Simulation summary

Task: estimate the r2SCAN+rVV10 result for tetragonal Cs3Ca2Cl6 in I4/mmm.
Answer: effective hole mass parallel to the ab plane 16 m₀ and m*h,∥c 37 m₀

Task: estimate the r2SCAN result for tetragonal CoPd3Pt4 in I4/mmm.
Answer: zz component of the Co electric-field-gradient tensor in its principal axis system -4.32 ×10²¹ V/m², Co quadrupolar coupling constant CQ (absolute value) 43.9 MHz, maximum cobalt nuclear quadrupole resonance (NQR) frequency 9.41 MHz, zz component of the Pt electric-field-gradient tensor in its principal axis system -1.52 ×10²¹ V/m² and electric field gradient asymmetry η at the platinum nucleus 0.45

Task: estimate the r2SCAN with HSE06 band edges result for an O interstitial (O_i) in scheelite LuNbO4 in I41/a.
Answer: zero-phonon line (ZPL) for hole capture at q = -1 2.70 eV

Q: What does r2SCAN + SOC give for orthorhombic NbCo2Ir in Cmcm?
A: The Co orbital magnetic moment (spin quantization axis along c) is 0.066 Bohr magnetons.

Task: estimate the r2SCAN result for hexagonal Ca3IrIn3Ge2 in P-62m.
Answer: Ir quadrupolar coupling constant CQ (absolute value) 129 MHz and maximum iridium nuclear quadrupole resonance (NQR) frequency 64.5 MHz

Task: estimate the r2SCAN with HSE06 band edges result for an Al-for-Ti substitution (AlTi) in orthorhombic BaTi4O9 in Pmmn (site 4e, (x, y, z) = (0.25, 0.54, 0.69), μ limit with the lowest defect E_form) (remark: further charges may be stable).
Answer: formation energy ΔEf with the Fermi level at the center of the bandgap 0.75 eV

Task: estimate the r2SCAN + SOC result for monoclinic FrKMnBr4 in P21/m.
Answer: manganese orbital moment m_orb for the [1 0 0.52] spin direction 0.015 Bohr magnetons and Mn orbital moment for magnetization along the b axis 0.014 Bohr magnetons

Task: estimate the r2SCAN result for tetragonal ScZr4Zn in P4/mmm.
Answer: number of interstitial electrons per formula unit 0.22

Q: What does r2SCAN give for orthorhombic SrF3 in Cmcm?
A: The ∂Eg/∂p is 6.4 meV/GPa, the computed volume deformation potential of the band gap aV is -0.39 eV, the computed aV (lowest direct gap) is -0.09 eV and the log-log slope of magnetic moment versus volume is 0.04.

Q: What does r2SCAN + SOC give for tetragonal VMoFe2 in P4/mmm?
A: The Mo orbital magnetic moment (spin quantization axis along c) is 0.012 Bohr magnetons and the molybdenum orbital moment m_orb for S ∥ a is 0.010 Bohr magnetons.

Q: What does r2SCAN give for Pt2Cu2Zn7 in Imm2?
A: The zz component of the Pt electric-field-gradient tensor in its principal axis system is -12.6 ×10²¹ V/m² and the electric field gradient asymmetry η at the platinum nucleus is 0.80.

Task: estimate the r2SCAN+rVV10 result for PbBi2Te4 on GaTe.
Answer: interfacial dipole 0.09 eV